* Ba2CaO2F2 (space group I4/mmm), (101) surface, ending in CaO over F, from the bulk band edges: HSE06 E<sub>vac</sub> − E<sub>VBM</sub> 4.55 eV
* lithium zinc silicate (010) (space group P2<sub>1</sub>/c, monoclinic), top layer LiZnO<sub>2</sub>, then SiO, from the bulk band edges: HSE06 E<sub>vac</sub> − E<sub>VBM</sub> 7.61 eV
* F<sub>11</sub>LaZr<sub>2</sub> (100) (space group Ibam, orthorhombic), top layer 2 F, then ZrF, from the bulk band edges: r2SCAN E<sub>vac</sub> − E<sub>VBM</sub> 10.33 eV
* BaLiSb (10-12) (space group P6<sub>3</sub>/mmc, hexagonal), top layer LiSb, then 2 Ba, from the bulk band edges: HSE06 E<sub>vac</sub> − E<sub>VBM</sub> 3.53 eV
* C10H10N8Ni (space group P-1), (110) surface, ending in H over half a plane of C6H4N6, C, HN, C, H, Ni, H, N, CHN, H, CH, C3HN2, C3HN2, CH, H, CHN, N, H, Ni, H, C, HN, C, H, C6H4N6, H, C and N, from the bulk band edges: r²SCAN+rVV10 E<sub>vac</sub> − E<sub>VBM</sub> 5.58 eV
* Ba<sub>5</sub>O<sub>6</sub>Sr (10-1) (space group C2/m, monoclinic), top layer Ba5O6Sr, then Ba5O6Sr, from the bulk band edges: HSE06 E<sub>vac</sub> − E<sub>VBM</sub> 4.01 eV
* BABF (0001) (space group P-62c, hexagonal), top layer AlBO<sub>3</sub>, then F, from the bulk band edges: r2SCAN E<sub>vac</sub> − E<sub>VBM</sub> 8.07 eV
* C9H11Cu2N15 (space group P-1), (001) surface, ending in HN over N, from the bulk band edges: r²SCAN+rVV10 E<sub>vac</sub> − E<sub>VBM</sub> 6.12 eV
* Al<sub>2</sub>Cu<sub>3</sub>GaSe<sub>6</sub> (111) (space group C2, monoclinic), top layer 3 Se, then Ga<sub>2</sub>Al, 3 Se and 3 Al, from the bulk band edges: r2SCAN E<sub>vac</sub> − E<sub>VBM</sub> 5.27 eV
* MgO<sub>20</sub>Ti<sub>11</sub> (010) (space group Cm, monoclinic), top layer Ti<sub>2</sub>O<sub>2</sub>, then 2 O, from the bulk band edges: HSE06 E<sub>vac</sub> − E<sub>VBM</sub> 2.68 eV
* Gd<sub>2</sub>O<sub>7</sub>V<sub>2</sub> (001) (space group C2, monoclinic), top layer V, then O, from the bulk band edges: HSE06 E<sub>vac</sub> − E<sub>VBM</sub> 5.04 eV
* BiOPSr<sub>4</sub> (100) (space group I4mm, tetragonal), top layer BiOPSr4, then BiOPSr4, from the bulk band edges: HSE06 E<sub>vac</sub> − E<sub>VBM</sub> 3.54 eV